Computed values

Al2O3, (0001)-cut slab, approx. thickness 9 Å, In instead of the outermost Al by DFT (PBEsol) => electron affinity χ 2.49 eV
ordered Cs0.5Rb0.5I, (11-20)-cut slab, slab thickness ca. 11 Å, Miller indices {110} in the underlying cubic lattice, Na substitution at the outermost Rb positions by revPBE+D3(BJ) => electron affinity χ 1.75 eV
chalcopyrite ZnSnP2, (110) facet, slab thickness = 4.0 Å by DFT (PBE) => electron affinity χ 4.13 eV [experimental value: ZnSnP2 (chalcopyrite, I-42d): electron affinity 4.25 eV]
monoclinic GaAlO3 (C2/m), (001) surface, 22.2 Å film by DFT (PBE) => electron affinity χ 4.83 eV
ordered W0.5Mo0.5Te2 (#51), free-standing 2D crystal, 2 layers thick by DFT (LDA) => electron affinity χ 4.04 eV
wurtzite AlAs (P63mc), (11-20) surface, 4.0 Å film by DFT (PBEsol) => electron affinity χ 3.78 eV [experimental value: AlAs (F-43m): electron affinity 3.56 eV]
quartz-type GeO2, (0001) facet, slab thickness = 9.6 Å by optB88-vdW => electron affinity χ 5.13 eV
CdCl2 (#166), free-standing 2D crystal, 1-layer-thick film by HSE06@PBE => electron affinity χ 3.61 eV